compound; space group; method; calculated least direct gap [eV]
YMoI₄Br₂; C2, no. 5; HSE06 hybrid DFT; 3.08